Simulation summary

When tetragonal YScNi2 (P4/mmm, #123) is calculated with r2SCAN, the states at the Fermi level is 0.66 per eV per atom.

When orthorhombic BiIn2WO8 (Cmmm, #65) is calculated with r2SCAN, the states at the Fermi level is 0.12 per eV per atom.

When orthorhombic Co5CuAl6 (Cmmm, #65) is calculated with r2SCAN, the states at the Fermi level is 0.30 per eV per atom.

We ran r2SCAN on orthorhombic BaMg10Ag2 (Fmmm, #69) and found that its states at the Fermi level is 0.57 per eV per atom.

We ran r2SCAN on SnP (P4/mmm) and found that its states at the Fermi level is 0.24 per eV per atom.

We ran r2SCAN on tetragonal Pt12InSn3 (P4/mmm, #123) and found that its states at the Fermi level is 0.39 per eV per atom.

We ran r2SCAN on orthorhombic Ce2W2N5H (Amm2, #38) and found that its states at the Fermi level is 0.62 per eV per atom.

When orthorhombic LaPd2Au2Zn (Cmmm, #65) is calculated with r2SCAN, the states at the Fermi level is 0.42 per eV per atom.

When Nb2W (Fmmm) is calculated with r2SCAN, the states at the Fermi level is 0.95 per eV per atom.

We ran r2SCAN on Nb4V2In3C3 (C2/c) and found that its states at the Fermi level is 0.51 per eV per atom.

When tetragonal Y2Pd3PtSi4 (P-4m2, #115) is calculated with r2SCAN, the states at the Fermi level is 0.42 per eV per atom.

We ran r2SCAN+rVV10 on tetragonal Ba2Sc2Sb2P (I4/mmm, #139) and found that its states at the Fermi level is 0.81 per eV per atom.

We ran r2SCAN on orthorhombic ZrTaIr2 (Amm2, #38) and found that its states at the Fermi level is 0.56 per eV per atom.

When rhombohedral LaRh2IrGa4 (R-3m, #166) is calculated with r2SCAN, the states at the Fermi level is 0.30 per eV per atom.

We ran r2SCAN on Y6Ni2Cu (Immm) and found that its states at the Fermi level is 0.87 per eV per atom.

When monoclinic TiNbS4 (P2/m, #10) is calculated with r2SCAN+rVV10, the states at the Fermi level is 0.38 per eV per atom.

When tetragonal Zr4Co3In16 (P4/mmm, #123) is calculated with r2SCAN, the states at the Fermi level is 0.44 per eV per atom.

We ran r2SCAN on tetragonal Ti4PdZn (P4/mmm, #123) and found that its states at the Fermi level is 0.70 per eV per atom.

When tetragonal TiW2Ru5B2 (P4/mbm, #127) is calculated with r2SCAN, the states at the Fermi level is 0.34 per eV per atom.

When monoclinic LaNb2O6 (C2/m, #12) is calculated with r2SCAN, the states at the Fermi level is 0.078 per eV per atom.

When tetragonal Ti4VIn3 (P4/mmm, #123) is calculated with r2SCAN, the states at the Fermi level is 0.65 per eV per atom.

When orthorhombic Pd2AuBi2 (Immm, #71) is calculated with r2SCAN, the states at the Fermi level is 0.39 per eV per atom.

When rhombohedral Ca2Ni17 (R-3m, #166) is calculated with r2SCAN, the states at the Fermi level is 0.94 per eV per atom.

When tetragonal Ta3Si2 (P4/mbm, #127) is calculated with r2SCAN, the states at the Fermi level is 0.57 per eV per atom.